First-principles data

With LDA, we obtain for HfO2 (polar orthorhombic Pca2₁) doped with Sc on 12.5% of the cation sublattice and charge-balanced by vacancies on 3.12% of O sites ((001) film at +2% biaxial strain, one quasi-random Hf28Sc4O62 cell, lowest unconstrained path found for polarization reversal in 32 formula units) (remark: not checked against measurements; the path passes a structure below both polar states) a switching barrier of 24.3 meV per formula unit.

With optB88-vdW//rev-vdW-DF2, we obtain for the reaction Ru(dmbd)(CO)3* → Ru(CH3C(CH2)C(CH2)CH2)(CO)3* + H* on Al-terminated RuAl(100) precovered with 1.2 dmbd per nm² (1.61 nm² cell, dmbd: 2,3-dimethylbutadiene) (remark: the same calculation in rev-vdW-DF2 missed its lab check on clean surfaces' barriers; the barrier may be far too high, as the path may not begin at the reactant's lowest pose) an activation barrier from the adsorbed reactant of 1.55 eV.

With DD-PBE0 on HSE06 geometries, we obtain for Os on Zr's site in monoclinic ZrO2 (P21/c) (charge 0, spin 1, about C1 symmetry, nucleus: O with 1 Os at 2.04 Å and 2 Zr at 2.11 to 2.18 Å, 2.04 Å from the atom with the most spin) an isotropic ¹⁷O hyperfine coupling a of -0.99 MHz, an axial ¹⁷O hyperfine coupling b (A∥ = a + 2b) of -4.79 MHz, a quadrupole coupling eQVzz/h of ¹⁷O of -4.66 MHz and a net spin on the atom (in its Voronoi cell) of 0.060 electrons.

With HSE06 on r2SCAN geometries, we obtain for a Ga atom (bonded to 5 O; 2.54 Å from the defect) at interstitial H (charge -1; as H on metal; nearest metals Ga at 1.6 Å, Ga at 2.5 Å, Zn at 2.7 Å, Ga at 2.8 Å and Zn at 3.0 Å) in amorphous Ga-Zn oxide (Ga:Zn = 1:1) (remark: such values missed their lab check; a learned potential made the glass; usually not the lowest form at this charge; includes a lasting rearrangement of the glass) a quadrupole coupling C_Q of ⁷¹Ga of -10.5 MHz.

With r2SCAN+rVV10//rev-vdW-DF2, we obtain for the reaction Rh(CH2CHCHCH2)(Cp)* → Rh(CH2CHCHCH)(Cp)* + H* on Rh(100) (remark: the same calculation in rev-vdW-DF2 missed its lab check; an adsorbate's ring lies on the surface, and has nearly left its metal; it probably has a faster way to split) an activation barrier from the adsorbed reactant of 0.70 eV.

With CCSD(T)//ωB97X-D3(BJ), we obtain for electron-impact ion-pair formation from gas-phase Ru(CO)3(OH2) producing Ru(CO)3⁻ and H2O⁺ (remark: not checked against measurements; some of this molecule's thresholds have a large triples correction) a thermochemical threshold energy at 0 K of 11.75 eV.

Calculations on the band of the bend of NH bonded to three Al (the highest in wavenumber of 4 such; one mode per cell) at the reacting site before the step N-H* + N-Hf(NH2)3* → (N)2Hf(NH2)2* + NH3 (earlier: HfCl4 binds at N-H and loses Cl as HCl, then NH3 replaces the grafted group's Cl with NH2, releasing HCl (three times)) on AlN(10-10), with one NH2 on each top Al and one H on each top N (0.9 nm² cell) with rev-vdW-DF2 yield a harmonic wavenumber of 1050 cm-1.

With r2SCAN+rVV10, we obtain for Hf0.75Zr0.25O2 (polar orthorhombic Pca2₁) doped with Gd on 12.5% of the cation sublattice and charge-balanced by vacancies on 3.12% of O sites (stress-free, one quasi-random Hf21Zr7Gd4O62 cell, uniform polarization reversal with oxygen crossing the cation planes, through Pbcm) (remark: not checked against measurements) a switching barrier of 171.4 meV per formula unit, an energy of the reversed state relative to the start, with the dopants left in place of 24.5 meV per formula unit and a spontaneous polarization (half the charge switched along c) of 69.4 μC/cm².

Calculations on the W_Sc substitutional defect at the Al3Sc(111)/Ti(0001) coincidence-lattice interface (one solute atom per 0.87 nm², matched at 1:4 surface cells, rotated by 0°, Ti strained by -1.6% and -1.6%) with RPBE (remark: the same calculation in r2SCAN missed its lab check; an idealized interface, with no sites tried inside the Ti; the conductor would break within itself first) yield a Rice-Wang change in the work of separation per solute atom (negative if embrittling) (solute on the Ti fracture surface) of 3.69 eV.

Calculations on Sc-doped Σ13 (510)[001] symmetric tilt grain boundary in bcc Mo (one solute atom per 0.76 nm²) with RPBE (remark: the same calculation in r2SCAN missed its lab check) yield a segregation energy from a substitutional site in bulk Mo (negative if bound) (most stable site) of -1.02 eV.

With HSE06, we obtain for Sn_C–Mg_C in diamond (C) (charge +2, spin 1, about C3v symmetry, nucleus: Sn with 6 C at 2.01 to 2.29 Å and 1 Mg at 2.25 Å, part of the defect, 2.01 Å from the atom with the most spin) (remark: probably depends on the cell's size; the isotropic part lacks core polarization) an isotropic ¹¹⁹Sn hyperfine coupling a of 889 MHz and an axial ¹¹⁹Sn hyperfine coupling b (A∥ = a + 2b) of 18.9 MHz.

Calculations on the ligand redistribution RuCl4(g) + Si2H6(g) → RuHCl3(g) + SiH3SiH2Cl(g) with r2SCAN-D4//ωB97X-D3(BJ) (ωB97X-V for some structures) (remark: not checked against measurements; a ground state's spin is unsure; a lower saddle may exist) yield an activation enthalpy at 298 K (from separated reactants, singlet path) of 51.8 kJ/mol.

Calculations on the transition state of the gas-phase ligand exchange W((CH3)3CN)2(N(CH3)2)2 + BH3 → WH((CH3)3CN)2(N(CH3)2) + BH2N(CH3)2 (singlet path, step 2 of 2) with ωB97X-D3(BJ) yield a B-N distance (bond that the reaction forms) of 1.42 Å and a B-N Mayer bond order (bond that the reaction forms) of 1.22.

Calculations on a Ga atom (bonded to 4 O; 3.78 Å from the defect) at an O vacancy with one H 2.6 Å away (charge -1; as H on metal; the missing O was bonded to 3 In and 1 Ga; the metals nearest to the vacant site are In at 1.7 Å, Ga at 2.2 Å, In at 2.2 Å, Ga at 2.5 Å and Ga at 3.5 Å) in a-InGaO (In:Ga = 2:1) with HSE06 on r2SCAN geometries (remark: such values missed their lab check; a learned potential made the glass; metals trap two of the electrons, and in HSE06 such forms are almost never as stable as charge +1) yield a quadrupole coupling C_Q of ⁷¹Ga of 18.1 MHz.

Calculations on Va_O–Mg_Zn in ZnO (net spin 0 μB at charge +2 and 1 μB at charge +1) with HISS (remark: one charge is never the lowest (negative U); the pair isn't bound at some charges; such barriers missed their lab check, and real ones can be far lower) yield a classical capture barrier from the configuration-coordinate curves (hole capture at charge +1) of 0.31 eV.

With r2SCAN+rVV10, we obtain for one Ar atom in ZrSiO4 (amorphous) (at one cell's lowest site, centred 2.78 Å from the nearest atom of the undisturbed glass, closest contact Ar to O 2.94 Å, at rest) (remark: a learned potential made the glass) a Bader charge of Ar of -0.01 e, a largest displacement of an atom of the glass of 0.20 Å and a strain energy of the glass of 0.06 eV.

Calculations on the reaction AlH2(acac)* → AlH(acac)* + H* on Al/Cu-terminated θ-CuAl2(101) (acac: acetylacetonate) with r2SCAN+rVV10//rev-vdW-DF2 (remark: this method puts whole depositions too far uphill) yield a reaction energy (each species adsorbed separately) of -0.35 eV.

Calculations on the etch step (*O)Si(OH)3 + H2O(g) → *OH + Si(OH)4(g) (H2O breaking the last Si-O back bond, with a neighbouring group of the surface as the proton's relay; once the site has reacted with 2 H2O) on (10-10) α-quartz SiO2 bearing 7.6 vicinal OH groups per nm² (1.31 nm² cell) with r2SCAN+rVV10 (remark: not checked against measurements) yield an adsorption energy before reaction (negative if bound) of -0.82 eV, a reaction energy (from the separated reactants to the separated products) of 0.84 eV, a reaction energy (from the separated reactants to the separated products, at the best site found) of 0.78 eV, a reaction energy (from the separated reactants to the adsorbed products, before desorption) of -0.32 eV and a desorption energy of the gaseous product of 1.16 eV.

Calculations on a Si atom (bonded to 1 O at 1.65 Å, 1 Cl at 2.07 Å, 1 Si at 2.31 Å and 1 Ge at 2.32 Å; bonded to the added Cl; 0.8 Å into the Si0.5Ge0.5 from the Si0.5Ge0.5/SiO2 interface at the channel's upper face) at a Si dangling bond (backed by one Ge, one O and one Si) with added Cl (charge 0; 0.2 Å into the Si0.5Ge0.5 from the Si0.5Ge0.5/SiO2 interface at the channel's upper face) in a stack of HfO2/SiO2 on (001) Si0.5Ge0.5 coherently strained to silicon with HSE06 (remark: one small model of the interface; the alloy is an ordered stand-in) yield an intrinsic-atomic-orbital (IAO) charge of Si (ground state) of 0.85 e.

Calculations on the point defect Pt_Mg in tetragonal ordered Mg0.5Zn0.5Se (P-4m2, no. 115) (an ordered alloy, in the growth that favours it most, with chemical potentials relative to the elements of -0.2 eV for Pt and -2.38 eV for Mg) with r2SCAN+rVV10 with HSE06 band edges (remark: the defect may not keep this charge in a larger cell; an unsure finite-size correction; not checked against measurements) yield a formation energy with Fermi level at valence band top (charge +3) of 1.47 eV.

Calculations on wurtzite AlN co-doped with B (8.33% of cation sites) and Gd (8.33% of cation sites) (stress-free, one quasi-random Al40B4Gd4N48 cell, lowest unconstrained path found for polarization reversal in 48 formula units) with r2SCAN (remark: not checked against measurements) yield a switching barrier of 73.2 meV per formula unit.

With harmonic transition-state theory on RPBE//rev-vdW-DF2, we obtain for the reaction Si(CH3)3(OC(CH3)(CHC(CH3)(O)))* → acac* + Si(CH3)3* on Cu(111) (acac: acetylacetonate) a log10 of the backward rate constant in s⁻¹ (300 °C, per site at unit coverages) of 1.1 and a log10 of the reaction probability per collision from the gas (300 °C) of -29.4.

Calculations on an extra Ru atom in amorphous Y2O3 (charge +1, Fermi level at mid-gap, mean over cells' lowest sites) with r2SCAN+rVV10 on r2SCAN geometries (remark: not checked against measurements; a learned potential made the glass; the glass settled further in some cells) yield a solution energy (against bulk Ru) of 2.62 eV and a solution energy (against a free Ru atom) of -4.05 eV.

With LAK on r2SCAN geometries, we obtain for AlAs (F-43m) with a substitutional sulfur concentration of 1.4×10²¹ cm⁻³ (6.25% of the arsenic sublattice) (periodic array of neutral dopants, at the undoped r2SCAN lattice, no spin-orbit coupling) (remark: not checked against measurements) a band velocity relative to the undoped band's (corrected for the array's band folding, at the Fermi surface) of 1, a spectral weight kept by the unfolded band (at the Fermi surface) of 95 %, a share of the band on S (at the Fermi surface) of 4.8 % and a share of the band on the replaced atom before doping (at the Fermi surface) of 2.2 %.